GGA-PBE predicts that tetragonal CrNi4Cu2Si (No. 139) has a net magnetic moment of 0.45 μB per atom. r²SCAN predicts that LaRhTe (F-43m) (remark: the crystal is unstable) has an energy to give off solid Te of 1.42 eV per atom. r²SCAN predicts that tetragonal SrCo2As2 (No. 139) has a largest atomic moment of 1.08 μB, a magnetisation of 0.00 T, a size of the spin polarisation at Fermi level of 0.0 % and a lead of parallel spins over the best other order of -5 meV per magnetic atom. r2SCAN+U gives monoclinic Cs3Co4O8 (No. 3) a formation energy of -1.30 eV per atom. PBE0 gives rhombohedral RbTl4F5 (No. 146) a net magnetic moment of 0.00 μB per atom. r²SCAN predicts that K2NiF4-type SrLaCoO4 (No. 107) has a density of 6.54 g/cm³, an energy above competing phases of -18 meV/atom and a cohesive energy of 5.82 eV/atom. r²SCAN predicts that NaCu3TiS4 (P-43m) has a volume of 19.7 Å³ per atom. r²SCAN gives rhombohedral barium carbonate (BaCO3) (No. 160) (spin polarisation off) a formation energy of -2.43 eV per atom. Experiment gives BaCO3 (witherite, Pnma) a formation enthalpy of -1218.8 kJ/mol, or -2.5264 eV/atom (298.15 K). GGA-PBE predicts that orthorhombic HfCrB4 (No. 65) has a bulk modulus of 258 GPa. G0W0@r2SCAN (with r2SCAN's spin-orbit coupling added) predicts that orthorhombic barium metatantalate (BaTa2O6) (No. 55) has a theoretical least direct gap by G0W0 with spin-orbit coupling of 5.43 eV and a theoretical excess of the least direct gap over the band gap by G0W0 with spin-orbit coupling of 0.66 eV. r²SCAN gives monoclinic Na2UTcO6 (No. 14) a theoretical band gap of 0.71 eV. r2SCAN+U predicts that monoclinic Sr4Mn4O11 (No. 8) has a volume of 12.4 Å³ per atom. r²SCAN predicts that monoclinic NaCaSbO4 (No. 13) has a density of 3.74 g/cm³ and a cohesive energy of 4.57 eV/atom. r2SCAN+rVV10 gives rhombohedral GdAlF6 (No. 148) a formation energy of -4.11 eV per atom. r2SCAN+rVV10 gives trigonal Mg2MnPBr3 (No. 164) a volume of 23.4 Å³ per atom. HSE predicts that monoclinic LaAuO3 (No. 13) has a theoretical band gap of 3.21 eV.